Computed values

## VS2 in Imma
DFT (PBEsol) results
crystallographic density D_x: 2.249 g cm⁻³
average nearest-neighbor distance: 2.202 Å
lattice parameter along the a axis: 4.561 Å
lattice parameter b: 7.085 Å
unit-cell parameter c: 10.52 Å
average distance from the S site to its first coordination shell: 2.256 Å

## HfSi3C2Ge2 in P3m1
DFT (PBEsol) results
crystallographic density D_x: 6.108 g cm⁻³
average nearest-neighbor distance: 2.131 Å
lattice parameter along the a axis: 3.110 Å
unit-cell parameter c: 14.02 Å
mean Hf-site bond distance (CN = 10): 2.981 Å

## ZrTi2SSe5 in P3m1
PBE+D3(BJ) results
crystallographic density D_x: 5.326 g cm⁻³
average nearest-neighbor distance: 2.561 Å
lattice parameter along the a axis: 3.554 Å
unit-cell parameter c: 17.50 Å
mean Ti-site bond distance (CN = 6): 2.556 Å

## TiMoAl6 in Cmmm
DFT (r2SCAN) results
crystallographic density D_x: 4.197 g cm⁻³
average nearest-neighbor distance: 2.679 Å
lattice parameter along the a axis: 5.361 Å
lattice parameter b: 8.411 Å
unit-cell parameter c: 5.364 Å
mean Mo-site bond distance (CN = 12): 2.782 Å

## Ti4SiGe3 in Pmm2
DFT (PBEsol) results
crystallographic density D_x: 5.297 g cm⁻³
average nearest-neighbor distance: 2.577 Å
lattice parameter along the a axis: 3.507 Å
lattice parameter b: 6.448 Å
unit-cell parameter c: 6.065 Å
mean Ti-site bond distance (CN = 10): 2.894 Å

## TaTiAl10 in P312
DFT (PBEsol) results
crystallographic density D_x: 4.307 g cm⁻³
average nearest-neighbor distance: 2.785 Å
lattice parameter along the a axis: 4.974 Å
unit-cell parameter c: 8.973 Å
mean Ta-site bond distance (CN = 12): 2.828 Å

## ScTaCl8 in P2
PBE+D3(BJ) results
crystallographic density D_x: 3.175 g cm⁻³
average nearest-neighbor distance: 2.341 Å
lattice parameter along the a axis: 6.131 Å
lattice parameter b: 7.293 Å
unit-cell parameter c: 6.246 Å
lattice angle β of the conventional cell: 107.4 °

## Ir7Ge2Si2 in P3m1
DFT (LDA) results
crystallographic density D_x: 15.90 g cm⁻³
average nearest-neighbor distance: 2.428 Å
lattice parameter along the a axis: 4.046 Å
unit-cell parameter c: 11.40 Å
average distance from the Ir site to its first coordination shell: 2.736 Å